Computed values

calcium molybdenum oxide Ca₃Mo₂O₇ in No. 9 by r2SCAN+U → calculated minimum direct energy gap 1.50 eV
magnesium nickel titanium nitride Mg₂NiTi₅N₈ in No. 12 by r²SCAN → shear modulus 105 GPa, Young's modulus E 274 GPa
BeB₂C₄ in No. 8 by r²SCAN → shear modulus 132 GPa, Young's modulus E 319 GPa
cesium bismuth vanadium oxide CsBi₂VO₆ in No. 29 by r2SCAN+rVV10 → formation enthalpy -1.94 eV atom⁻¹